Simulation summary

InCdAsS (space group R3m), neutral V_As center, at the As-rich extreme / r²SCAN+rVV10 / formation energy before relaxation: 2.85 eV
RbCaBr3 (rubidium calcium bromide) (space group Pnma), (0 0 1) facet, terminated by 2 Br, with Br beneath, from the bulk band edges / r²SCAN+rVV10 / ionization potential: 7.41 eV